Calculated properties

Ge(100)-(2×1), with one OH and one H on each dimer, and every OH on the same side of the row, band of the antisymmetric N-C stretch of CH3 bonded to N (3 modes per cell) at the reacting site after the step O-H* + Hf(NMe2)4 → O-Hf(NMe2)3* + HNMe2, 1.3 nm² cell by r2SCAN+rVV10 (remark: the product may have lower forms) => average length of the stretching bonds 1.450 angstrom, Cartesian interatomic force constant along the bond 20.4 eV/Å²
α-cristobalite SiO2(101) with 4.9 single silanols per nm², band of the antisymmetric Si-O stretch of O bonded to two Si (one mode per cell) at the reacting site after the step O-H* + SiMe3(OMe) → O-SiMe2(OMe)* + CH4, 1.6 nm² cell by DFT-PBEsol (remark: the product may have lower forms) => average length of the stretching bonds 1.618 angstrom
bare Mo(110) surface, band of the C-C stretch of C bonded to three C and Mo (mixed with the bend of CH bonded to two C and three Mo; one mode per cell) at the reacting site after the step Pt(MeCp)Me3 → Pt(MeCp)Me2* + Me*, slab model with a cell area of 1.1 nm² by DFT-PBEsol (remark: other bonds also changed, which the equation doesn't show; the product may have lower forms) => average length of the stretching bonds 1.501 angstrom
amorphous InGaZnO₄ surface with 6.9 OH groups per nm², band of the C-C stretch of CH3 bonded to C (mixed with the rock of CH3 bonded to C; the 2nd highest in wavenumber of 3 such; one mode per cell) at the reacting site before the step O-H* + O-SiH2(NHtBu)* → (O)2SiH2* + tBuNH2 (earlier: SiH2(NHtBu)2 binds at O-H and loses NHtBu as tBuNH2), slab model with a cell area of 1.2 nm² by DFT-PBEsol (remark: one small patch, and a learned potential made the glass) => average length of the stretching bonds 1.529 angstrom
β-Si3N4(0001) with 6.0 NH2 and 6.0 NH per nm², band of the antisymmetric Hf-N stretch of N bonded to two C and Hf (mixed with the rock of CH3 bonded to N; one mode per cell) at the reacting site after the step N-H* + Hf(NMe2)4 → N-Hf(NMe2)3* + HNMe2, 1.5 nm² cell by r2SCAN+rVV10 (remark: the product may have lower forms) => average length of the stretching bonds 2.070 angstrom, Cartesian interatomic force constant along the bond 14.4 eV/Å²
bare Rh(111) surface, band of the C-H stretch of CH3 bonded to N (the lower in wavenumber of 2 such; 2 modes per cell) at the reacting site before the step NMe2* + H* → HNMe2 (earlier: HNMe2 dissociates at a bond to H), slab model with a cell area of 1.0 nm² by DFT-PBEsol => average length of the stretching bonds 1.124 angstrom
TiN(111) terminated with a complete NH layer continuing the N sublattice, band of the symmetric Mo-O stretch of O bonded to Mo (one mode per cell) at the reacting site after the step N-H* + MoO2Cl2 → N-MoO2Cl* + HCl, slab model with a cell area of 0.9 nm² by r2SCAN+rVV10 (remark: an idealized termination; the product may have lower forms) => average length of the stretching bonds 1.712 angstrom, Cartesian interatomic force constant along the bond 43.5 eV/Å²
hydroxylated (-111) surface of monoclinic HfO₂ with 2.3 terminal OH/nm² and 2.3 bridging OH/nm², band of the antisymmetric C-F stretch of CF bonded to C and two F (the higher in wavenumber of 2 such; one mode per cell) at the reacting site after the step OH* + CF3COOH → O2CCF3* + H2O, slab model with a cell area of 1.3 nm² by rev-vdW-DF2 (remark: the product may have lower forms) => average length of the stretching bonds 1.342 angstrom
otherwise clean Si(111)-2×2 with adatoms, band of the Ge-H stretch of GeH bonded to three Si (one mode per cell) at the reacting site before the step Cl* + H* → HCl(g) (at an adatom and the nearest rest atom (Si-Cl and Ge-H)), slab model with a cell area of 1.5 nm² by r2SCAN+rVV10 => average length of the stretching bonds 1.539 angstrom, Cartesian interatomic force constant along the bond 15.0 eV/Å²
Ir(111) with 0.25 ML of O in fcc hollows, (2×2), band of the O-H stretch of weakly hydrogen-bonded OH bonded to two Ir (one mode per cell) at the reacting site after the step RuCp2 → C10H9Ru* + H* (RuCp2 dissociates at a C-H bond of a ring), slab model with a cell area of 1.0 nm² by r2SCAN+rVV10 (remark: the product may have lower forms) => average length of the stretching bonds 0.989 angstrom, Cartesian interatomic force constant along the bond 36.4 eV/Å², hydrogen-bond length from H to the metal atom Ru 2.450 Å
4H-SiC(0001) with 1 ML of H atop the surface Si atoms, band of the antisymmetric C-H stretch of CH3 bonded to N (the 2nd highest in wavenumber of 3 such; 3 modes per cell) at the reacting site after the step Si-H* + Hf(NMe2)4 → Si-Hf(NMe2)3* + HNMe2, slab model with a cell area of 1.0 nm² by DFT-PBEsol (remark: the product may have lower forms) => average length of the stretching bonds 1.107 angstrom
Ru(0001)-(2×2)-O (hcp hollow, 1/4 ML), band of the Ru-C stretch of CH bonded to two C and Ru (mixed with the skeletal bend at CH bonded to two C and Ru; one mode per cell) at the reacting site after the step RuCp2 → Ru(C5H5)* + C5H5*, slab model with a cell area of 1.0 nm² by r2SCAN+rVV10 (remark: the product may have lower forms) => average length of the stretching bonds 2.197 angstrom, Cartesian interatomic force constant along the bond 4.7 eV/Å², band composition (share of the assigned motion) 42 %